crystal & symmetry & functional & density ρ [g/cc] & formation energy with respect to competing phases [meV/atom] & cohesive energy E$_c$ [eV/atom] \\
\hline
Mg$_3$CdB$_{16}$ & Pm & r2SCAN+rVV10 & 3.29 & 77 & 5.46 \\